B2GP-PLYP-D3(BJ)//ωB97X-D3(BJ) gives the gas-phase dissociative ionization e⁻ + SiHEt2 → SiEt2 + H⁺ + 2 e⁻ (remark: not checked against measurements) a thermochemical reaction threshold ΔE(0 K) of 16.38 eV.

ωB97M-V//ωB97X-D3(BJ) predicts that dissociative attachment (e + AgCl → Ag + Cl⁻, gas phase) (remark: not checked against measurements) has a thermochemical reaction threshold ΔE(0 K) of -0.26 eV.

PBE0-D3(BJ)//ωB97X-D3(BJ) gives the gas-phase dissociative electron attachment e⁻ + NHEt → NEt⁻ + H (parent molecule: ethylaminyl radical) (remark: not checked against measurements) a thermochemical reaction threshold ΔE(0 K) of 3.36 eV.

ωB97M-V//ωB97X-D3(BJ) gives the gas-phase dissociative ionization e⁻ + BuPO3H2 → CH3CH2CH2CH2PO2OH⁺ (rearranged) + H + 2 e⁻ (parent molecule: butylphosphonic acid) (remark: not checked against measurements) a thermochemical reaction threshold ΔE(0 K) of 12.20 eV.